Calculated properties

Calculations on rhombohedral ordered Cd<sub>0.2</sub>Hg<sub>0.4</sub>Zn<sub>0.4</sub>S [R3m] with PET-OMAD-S (machine-learned potential) yield a bulk modulus of 63 GPa.

With PET-OMat-S (machine-learned potential), we obtain for monoclinic SnMoS<sub>2</sub>Te<sub>2</sub> [C2] (remark: doubtful: the cell is unstable against strain in DFT) a bulk modulus of 7 GPa.

Calculations on monoclinic Ru<sub>3</sub>W<sub>5</sub> [Pm] with MACE-MPA-0 (machine-learned potential) yield a bulk modulus of 269 GPa.

Calculations on orthorhombic HgCu<sub>2</sub>SiSe<sub>2</sub>S<sub>2</sub> [Fmm2] with PBEsol yield a bulk modulus of 76 GPa.